First-principles data

compound  method  modulus of rigidity (G) [GPa]  elastic modulus (E) [GPa]  negative ratio of transverse to axial strain  ρ_calc [g/cm³]  K [GPa]  elastic anisotropy index Aᵁ
marcasite-type MnSb₂  DFT (r2SCAN)  31.4  79.0  0.26  6.80  51.0  1.7